Computed values

amorphous InGaZnO4, O atom (bonded to 1 In, 1 Ga and 1 Zn; 2.98 Å from the defect) at an O vacancy holding one H (charge -1; as H on metal; the missing O was bonded to 1 In, 2 Ga and 1 Zn; nearest metals Zn at 1.8 Å, Ga at 2.2 Å, Ga at 2.4 Å, In at 2.5 Å and Ga at 2.9 Å) by DFT (r2SCAN) (remark: not checked against measurements; a learned potential made the glass; it may ionize in a larger cell; metals trap two of the electrons, and in HSE06 such forms are almost never as stable as charge +1; includes a lasting rearrangement of the glass; without the cell's charged background, about 0.2 eV higher per unit of positive charge; with the core hole its sign may differ) -> initial-state O 1s binding energy relative to the average for oxygen in the defect-free film -0.05 eV, initial-state O 1s core-level shift (CLS) from the same atom's binding energy in the pristine structure 0.11 eV
In-Ga-Zn oxide (amorphous, 2:1:1 metal atomic ratio), O atom (bonded to 1 In, 1 Ga and 1 Zn; 2.99 Å from the defect) at an O vacancy (charge +2; the missing O was bonded to 1 In, 1 Ga and 2 Zn; nearest metals Zn at 1.9 Å, In at 2.4 Å, Zn at 2.8 Å, Ga at 2.8 Å and Ga at 3.6 Å) by DFT (r2SCAN) (remark: not checked against measurements; a learned potential made the glass; includes a lasting rearrangement of the glass; without the cell's charged background, about 0.2 eV higher per unit of positive charge; with the core hole its sign may differ) -> initial-state O 1s binding energy relative to the average for oxygen in the defect-free film 0.07 eV, initial-state O 1s core-level shift (CLS) from the same atom's binding energy in the pristine structure 0.14 eV